CuCl2(001) surface, top Cu atom (originally bonded to 4 Cl) carrying 1 H (the surface has 1 Cl fewer), 1.67 nm² surface cell by r2SCAN+rVV10 (remark: a lower magnetic state may exist; a state may be metastable) => Bader charge of the Cu atom 0.87 e, outward displacement of the Cu atom -0.10 Å, length of the Cu atom's shortest bond to the surface 2.20 Å, number of the Cu atom's remaining bonds to the surface 3